At the r²SCAN level, an O vacancy close to the interface of polar 4H-SiC surfaces with nitrided SiO2 (in amorphous SiO2, 0.9 Å from interface 1 (nitrided SiO2 on Si-face 4H-SiC(0001)), site bonded to 2 Si) (remark: one site in one model; the same calculation in HSE06 missed its lab check) shows an effective electron correlation energy, U_eff, of the defect in charge state +1 of -0.27 eV.

At the HSE level, interstitial O in amorphous In-Ga-O with an In/Ga atomic ratio of 1/2 (site with a peroxo group for q = 0, binding Ga (1.93 Å) and In (2.58 Å) through one O, and two In (2.09, 2.22 Å) through the other) (remark: a learned potential made the glass; not checked against measurements, and a related check on crystals missed; a single hole may be bound too weakly; one site in one model) shows a correlation energy U including structural relaxation of -1.02 eV.

According to HSE, a peroxide center from intrinsic hole trapping (q = +2) in low-density amorphous InGaZnO4 at 4.75 g/cc (localized within a few Å of a VBM O site, initially with d(O–Zn) = 2.00, 2.07, 2.18 Å and d(O–In) = 2.20 Å) (remark: a learned potential made the glass; not checked against measurements, and a related check on crystals missed; a single hole may be bound too weakly; one site in one model) has a correlation energy U including structural relaxation of -0.28 eV.

According to DD-PBE0, O at an interstitial site in amorphous In-Ga-Zn oxide (In:Ga:Zn = 10:1:1 at. ratio) (at a site where it rests at charge 0 as a peroxide ion, with O bonded to In at 2.24 Å, Ga at 2.26 Å, In at 2.27 Å, and O bonded to In at 2.14 Å, In at 2.29 Å) (remark: a learned potential made the glass; not checked against measurements, and a related check on crystals missed; a single hole may be bound too weakly; one site in one model) has a correlation energy U including structural relaxation of -0.67 eV.

At the HISS level, a Si dangling bond bonded to two O atoms and one Si atom near the interface between SiO2 and Si(110) (z = 1.4 Å into amorphous SiO2, with z = 0 at interface 1) (remark: one site in one model; the same calculation in HSE06 missed its lab check) shows an effective electron correlation energy, U_eff, of the defect in charge state 0 of 1.14 eV.

At the TASK level, a Ga vacancy near the interface of Al2O3 on GaN(0001) (3.4 Å into GaN from interface 1, Ga-polarity (0001) face of GaN touching Al2O3, 4 bonds to N) (remark: one site in one model; not converged with the cell's size; the same calculation in HSE06 missed its lab check) shows an effective electron correlation energy, U_eff, of the defect in charge state -2 of -0.17 eV.

At the DD-PBE0 level, the N_O defect in a-In-Ga-O (In/Ga = 1/1) (oxygen position formerly bound to one gallium (2.02 Å) and three indium atoms (2.09, 2.17, 2.33 Å)) (remark: a learned potential made the glass; not checked against measurements, and a related check on crystals missed; a single hole may be bound too weakly; one site in one model) shows a correlation energy U including structural relaxation of -0.51 eV.

At the HISS level, an O vacancy near the SiO2/Si0.75Ge0.25(110) interface, with Si0.75Ge0.25 strained to Si (distance to interface 2 = 4.7 Å, in a-SiO2, Si coordination number 2) (remark: one site in one model; the same calculation in HSE06 missed its lab check) shows an effective electron correlation energy, U_eff, of the defect in charge state +1 of -3.16 eV.

According to r²SCAN, O at an interstitial site in amorphous In-Ga-Zn oxide (In:Ga:Zn = 1:3:6 at. ratio) (where, in charge state 0, a peroxide bond joins an O lying 1.92 Å from Ga and 2.23 Å from Zn to an O lying 1.92 and 1.94 Å from two Ga atoms) (remark: a learned potential made the glass; not checked against measurements, and a related check on crystals missed; a single hole may be bound too weakly; one site in one model; a lower form of another sort isn't counted) has a correlation energy U including structural relaxation of -0.79 eV.